DFT results

Q: What does DFT (r2SCAN) give for AgCo5Al6 (Cmmm) (remark: doubtful)?
A: The V/N is 12.2 Å³/atom.